Calculated properties

HfO2 (Pca21), Sc on Hf's site next to Si on Hf's site, charge -2, spin 1/2, about C1 symmetry by PBEsol on HSE06 geometries (remark: the electron may be partly the host's own) -> total spin population on the Hf atoms 0.07 electrons, total spin population on the O atoms 0.36 electrons, total spin population on the Sc atoms 0.01 electrons, total spin population on the Si atoms 0.56 electrons